Simulation summary

Task: estimate the rev-vdW-DF2//r2SCAN+rVV10 result for the reaction Mo(CO)5* + H2 → Mo(CO)4(H2)* + CO on a-HfO2 (6.7 OH nm⁻²) with adsorbed Mo(CO)5 formed from Mo(CO)6 by release of CO (cell footprint 1.19 nm²) (remark: not checked against measurements; one patch of a glass that a learned potential made).
Answer: reaction energy from the separated reactants to the adsorbed products 0.77 eV, overall reaction energy, separated reactants to separated products 1.11 eV and energy cost of desorbing the volatile by-product 0.33 eV

Task: estimate the ωB97M-V//r2SCAN+rVV10 result for the reaction Ir(MeCp)(chd) → Ir(MeCp)* + chd (Ir(MeCp)(chd) = (1,3-cyclohexadiene)(methylcyclopentadienyl)iridium) on amorphous SiO2 with 4.1×10¹⁴ OH/cm² (cell footprint 1.45 nm²) (remark: not checked against measurements; one patch of a glass that a learned potential made; the slab has a lower form).
Answer: overall reaction energy, separated reactants to separated products 3.25 eV and E(separated products) − E(separated reactants), with the surface annealed 2.80 eV

Task: estimate the r2SCAN+rVV10 result for the reaction InMe3 → InMe2* + Me* (InMe3 = trimethylindium) at a full inhibitor layer of aniline (bound by aniline → C6H6N* + ½ H2; 4.5 per nm²), less one molecule per cell, on bare TiN(100) (1.78 nm² cell) (remark: not checked against measurements).
Answer: reaction energy from the separated reactants to the adsorbed products -0.30 eV